First-principles data

An O atom (bonded to 2 In, 1 Ga and 1 Zn; to 1 In, 1 Ga and 1 Zn without the defect; 2.93 Å from the defect) at an O vacancy (charge 0; the missing O was bonded to 1 Ga and 2 Zn; nearest metals Ga at 1.5 Å, Zn at 1.5 Å, Zn at 2.2 Å, Ga at 3.2 Å and Ga at 3.6 Å) in amorphous-phase InGaZnO₄ was studied in HSE06 on r²SCAN geometries (remark: such values missed their lab check; a learned potential made the glass), where its quadrupole coupling C_Q of ¹⁷O equals 2.34 MHz.